When Y3Ni4B4C3 in I4/mmm is calculated with r2SCAN meta-GGA, the nearest-neighbour B–C distance is 1.49 Å, the nearest-neighbour Ni–B distance is 2.07 Å and the nearest-neighbour Y–C distance is 2.45 Å.
We ran r2SCAN+rVV10 on palladium sulfite (PdSO3) in P2_1/m and found that its nearest-neighbour S–O distance is 1.51 Å and its nearest-neighbour Pd–O distance is 2.02 Å.
When ZrNb2C2 in Immm is calculated with r2SCAN meta-GGA, the nearest-neighbour Nb–C distance is 2.18 Å and the nearest-neighbour Zr–C distance is 2.33 Å.
We ran r2SCAN+rVV10 on AgIn2PSe2 in I-4m2 and found that its nearest-neighbour In–P distance is 2.55 Å, its nearest-neighbour In–Se distance is 2.61 Å and its nearest-neighbour Ag–Se distance is 2.63 Å.
We ran r2SCAN+rVV10 on HgSbAs in R3m and found that its nearest-neighbour Sb–As distance is 2.68 Å and its nearest-neighbour Hg–As distance is 3.31 Å.
We ran r2SCAN+rVV10 on Ta2CSeS in P3m1 and found that its nearest-neighbour Ta–C distance is 2.22 Å, its nearest-neighbour Ta–S distance is 2.49 Å and its nearest-neighbour Ta–Se distance is 2.61 Å.
When Cu3SnO4 in Cm is calculated with r2SCAN meta-GGA, the nearest-neighbour Cu–O distance is 1.86 Å and the nearest-neighbour Sn–O distance is 1.96 Å.
We ran r2SCAN+rVV10 on wurtzite zinc telluride and found that its nearest-neighbour Zn–Te distance is 2.63 Å.
When KHICl in Pm is calculated with r2SCAN+rVV10, the nearest-neighbour H–Cl distance is 1.35 Å, the nearest-neighbour H–I distance is 2.28 Å and the nearest-neighbour K–Cl distance is 3.24 Å.
We ran r2SCAN+rVV10 on IrPtBi4 in P2/m and found that its nearest-neighbour Ir–Bi distance is 2.73 Å and its nearest-neighbour Pt–Bi distance is 2.77 Å.
When BiAlCl6 in P2_1/c is calculated with r2SCAN+rVV10, the nearest-neighbour Al–Cl distance is 2.15 Å and the nearest-neighbour Bi–Cl distance is 2.43 Å.
When CdSnAsP in I2_12_12_1 is calculated with r2SCAN+rVV10, the nearest-neighbour Sn–P distance is 2.53 Å, the nearest-neighbour Cd–P distance is 2.57 Å and the nearest-neighbour Sn–As distance is 2.60 Å.